Computed values

PBEsol gives a neutral v_{Zn} center in rhombohedral SrAg2Zn (space group R-3m) (32 atoms per supercell) a DOS near E_F (about ±0.4 eV) of 0.429 states/eV per atom.
DSH gives rhombohedral Cs4SrSn3Se9 (space group R3) a calculated largest gap near E_F of 3.483 eV and a calculated energy separation between the highest filled and lowest empty states of 3.483 eV.
r2SCAN gives tetragonal In2GaTe2Se(100) surface (space group I4mm) (4.2 Å thick) a ⟨d_NN⟩ of 2.669 angstrom, a separation of the film's two opposite outermost atomic planes of 4.407 angstrom and a shortest nearest-neighbor distance of 2.404 angstrom.
HSE06 gives monoclinic KGdPdO3 (space group C2/m) a magnetization M of 1.2 μB per atom.